First-principles data

r2SCAN+U gives MnSb3(PO4)6 [#1] a total magnetic moment per atom of 0.1 μ_B/atom.
r2SCAN+U predicts that Tl4WF7 [C2/m] has a total magnetic moment per atom of 0.0 μ_B/atom.
r²SCAN gives CeIr5 [P6/mmm] a total magnetic moment per atom of 0.0 μ_B/atom.
r2SCAN+U+rVV10 gives Ba2VBr6 [#14] a total magnetic moment per atom of 0.0 μ_B/atom.
r²SCAN predicts that BaCu2GaSe4 [#121] has a total magnetic moment per atom of 0.0 μ_B/atom.
r²SCAN predicts that Ti3Bi [#63] has a total magnetic moment per atom of 0.0 μ_B/atom.
r²SCAN gives Rb2Ag2F7 [P-1] a total magnetic moment per atom of 0.0 μ_B/atom.
r²SCAN predicts that RbFeCoP2 [#119] has a total magnetic moment per atom of 0.0 μ_B/atom.
r²SCAN predicts that Pa2NpO6 [#164] has a total magnetic moment per atom of 0.1 μ_B/atom.
r²SCAN gives Mo3Cr3B4 [#38] a total magnetic moment per atom of 0.0 μ_B/atom.
r2SCAN+rVV10 gives Mn4SnTe8 [#166] a total magnetic moment per atom of 1.1 μ_B/atom.
r2SCAN+U predicts that RbFe(HPO3)2 [#186] has a total magnetic moment per atom of 0.0 μ_B/atom.
r²SCAN gives CuMgPt2O6 [#65] a total magnetic moment per atom of 0.0 μ_B/atom.
r2SCAN+rVV10 predicts that C17H15N2O2 [#9] has a total magnetic moment per atom of 0.0 μ_B/atom.
r²SCAN gives ordered CeNi2Ge0.5Si1.5 [#115] a total magnetic moment per atom of 0.0 μ_B/atom.
r²SCAN gives BaAsTeO6 [#149] a total magnetic moment per atom of 0.1 μ_B/atom.